crystal & case & method & remark & vacuum level offset ΔE$_{vac}$ (positive polar face minus negative polar face) [eV] \\
\hline
a free-standing (101) film of 5 cation layers cut from polar orthorhombic (Pca21) ZrO2 & polar axis c, bare & PBEsol on r2SCAN+rVV10 geometries & not checked against measurements; it may have no barrier to the lower form; only metastable & -1.28 \\
Pca2_1 HfO$_2$ (001) slab in vacuum (8 cation layers) & spontaneous polarization along c, (1×2) supercell, 1 O²⁻/52 Å² shifted from the − face to the + face & r2SCAN on r2SCAN+rVV10 geometries & not checked against measurements & -0.35 \\